DFT (r2SCAN) gives a Ga atom (bonded to 4 O; 2.60 Å from the defect) at interstitial H (charge -1; as a hydroxyl; nearest metals Zn at 2.2 Å, Ga at 2.4 Å, Ga at 2.6 Å, In at 2.7 Å and Ga at 3.1 Å) in InGaZnO4 in the amorphous state (remark: such values missed their lab check; a learned potential made the glass; the structure isn't a minimum in HSE06; metals trap two of the electrons, and in HSE06 such forms are almost never as stable as charge +1; includes a lasting rearrangement of the glass) a quadrupole coupling C_Q of ⁷¹Ga of -10.8 MHz and a field-gradient asymmetry η of 0.48.